a 3-atom Nb cluster on bare α-Al2O3(0001), lowest flat-lying form by r2SCAN+rVV10 => shortest intracluster Nb–Nb distance 2.42 Å, nearest-neighbor distance to a surface O atom 2.06 Å, q_B(cluster) 1.19 e, cluster net spin magnetic moment from Hirshfeld analysis 0.9 Bohr magnetons, energy to detach the cluster from the support with its shape held frozen (positive if bound) 7.07 eV
cluster of 4 Nb atoms on Rh(111), lowest heaped or upright form by PBEsol => shortest intracluster Nb–Nb distance 2.47 Å, nearest-neighbor distance to a surface Rh atom 2.47 Å, q_B(cluster) 2.16 e, cluster net spin magnetic moment from Hirshfeld analysis 0.0 Bohr magnetons, energy to detach the cluster from the support with its shape held frozen (positive if bound) 14.15 eV
Nb6 cluster adsorbed on graphene, lowest flat-lying form by r2SCAN+rVV10 => shortest intracluster Nb–Nb distance 2.29 Å, nearest-neighbor distance to a surface C atom 2.21 Å, q_B(cluster) 2.53 e, cluster net spin magnetic moment from Hirshfeld analysis 1.7 Bohr magnetons, energy to detach the cluster from the support with its shape held frozen (positive if bound) 4.86 eV
cluster of 2 Nb atoms on Cu(100), lowest flat-lying form by r2SCAN+rVV10 => shortest intracluster Nb–Nb distance 2.16 Å, nearest-neighbor distance to a surface Cu atom 2.58 Å, q_B(cluster) 0.91 e, cluster net spin magnetic moment from Hirshfeld analysis 0.0 Bohr magnetons, energy to detach the cluster from the support with its shape held frozen (positive if bound) 6.24 eV